First-principles data

tetragonal Ba4Zn2O(001) (I4/mmm, tetragonal) was studied in DFT (r2SCAN) (remark: on (001), next to Ba and Zn), where its EFS(NH3 dissociation, adjacent fragments, r²SCAN) equals -1.10 eV.